According to HSE06 hybrid DFT, MgCdZn4Te6 (space group P1) has a calculated widest DOS gap near the Fermi level EF of 2.156 eV and a calculated HOMO-LUMO energy gap ΔEHL of 2.156 eV.

According to r2SCANh, iridium-site bismuth in Ca4IrO6 (space group R-3c) (1 of 4 replaced) has a calculated widest DOS gap near the Fermi level EF of 1.655 eV, a calculated HOMO-LUMO energy gap ΔEHL of 0.575 eV, a net spin magnetization integrated over the cell of 2 μ_B and a largest single-site spin moment (m_max) of 0.943 μ_B.

At the TASK level, La2Zr2GeO9 (space group C2/m) shows a calculated widest DOS gap near the Fermi level EF of 5.145 eV and a calculated HOMO-LUMO energy gap ΔEHL of 5.145 eV.

At the r2SCAN meta-GGA level, germanium-site gallium in Ag2CdGeSe3Te (space group Cm) (1 of 4 replaced) shows a calculated widest DOS gap near the Fermi level EF of 0.221 eV and a calculated HOMO-LUMO energy gap ΔEHL of 0.000 eV.